Simulation summary

HSE06@PBE run on ordered In₀.₅Al₀.₅As₀.₅Sb₀.₅ [Pmm2], neutral antisite As on the In sublattice, 32-atom cell finished: computed widest gap near the Fermi level = 0.505 eV, computed gap between filled and empty levels = 0.505 eV
PBE+D3(BJ) run on Sb2 Te3 [R-3m], 2D form, 2 layers finished: mean distance to the nearest neighbour = 3.028 Å, height between the outermost atoms = 17.38 Å, mean spacing of the layers = 10.01 Å
PBE run on Cd2 Hg1 S2 Se1 [P3m1], under +1.6% of biaxial strain in the (0001) plane (on the ordered crystal's own axes) finished: lattice constant a = 4.332 Å, lattice constant c = 10.33 Å
PBE+D4 run on CuPN2 [I-42d], (110) surface, 7.7 Å film (remark: doubtful: it includes the strain energy of another functional's geometry) finished: surface energy = 1.93 J/m2